| Compound | System | Functional | Remark | Result |
|---|---|---|---|---|
| HfO₂(1̄11) (monoclinic, hydroxylated, 2.3 terminal OH + 2.3 bridging OH + 2.3 H₂O per nm²) | N atom (bonded to 2 C and Hf; N-C 1.44 to 1.46 Å, N-Hf 2.04 Å) of intact adsorbed Hf(NMe2)4, coverage 0.76 per nm² | HSE06 ΔSCF on r2SCAN+rVV10 geometries | not checked against measurements; at best metastable, as a reacted form is lower; a bond of the surface opens | core-level N 1s binding-energy shift (relative to N bonded to 2 C and Hf in gaseous Hf(NMe2)4) -0.58 eV |
| wurtzite AlN | nitrogen interstitial paired with a hafnium substitutional on aluminum, charge -2, atom: N with 5 Al at 1.94 to 2.05 Å, 1 Hf at 2.12 Å and 3 N at 2.28 to 2.31 Å, part of the defect | PBEsol ΔSCF on r2SCAN geometries | such values missed their lab check | core-level N 1s binding-energy shift (relative to the perfect crystal) -2.89 eV |
| amorphous Al2O3 with 7.2 OH per nm² | N atom (bonded to 2 C and Mo, and to Al of the surface) of intact adsorbed Mo(NtBu)2(NMe2)2, coverage 0.45 per nm² | PBEsol ΔSCF on r2SCAN+rVV10 geometries | not checked against measurements; one small patch, and a learned potential made the glass; the surface is metastable, as it has a lower form; at best metastable, as a reacted form is lower; a bond of the surface opens | core-level N 1s binding-energy shift (relative to N bonded to 2 C and Mo in gaseous Mo(NtBu)2(NMe2)2) 0.88 eV |
| α-GaN | zinc substitutional on gallium paired with an indium substitutional on gallium, charge -1, atom: N with 2 Ga at 1.89 Å, 1 Zn at 2.00 Å and 1 In at 2.08 Å, 2.0 Å from the defect | PBEsol ΔSCF on r2SCAN geometries | such values missed their lab check | core-level N 1s binding-energy shift (relative to the perfect crystal) -0.98 eV |